## tetragonal Ta [P4_2/mnm, no. 136], interstitial B (B_i) diffusion, at the highest saddle for diffusion in three dimensions, B next to 5 Ta
DFT-r2SCAN results
lower vibrational energy ħω of B perpendicular to the migration path (host atoms fixed): 66 meV
vibrational quantum of B for the higher of two modes orthogonal to the reaction coordinate (rigid host): 81 meV

## cubic CoSi [P2_13, no. 198], interstitial B (B_i) diffusion, at the highest saddle for diffusion in three dimensions, B next to 3 Co and 1 Si, host Si displaced off the lattice sites
DFT-r2SCAN results
lower vibrational energy ħω of B perpendicular to the migration path (host atoms fixed): 57 meV
vibrational quantum of B for the higher of two modes orthogonal to the reaction coordinate (rigid host): 126 meV